DFT results

* Ru₂Al₃ (I4/mmm), Cᵢ defect, most favorable position, C surrounded by 2 Al and 4 Ru atoms: DFT-r2SCAN shortest C-Al interatomic distance 1.96 Å, shortest C-Ru interatomic distance 2.07 Å, distance between the C atom and the closest Al site of the perfect lattice 1.54 Å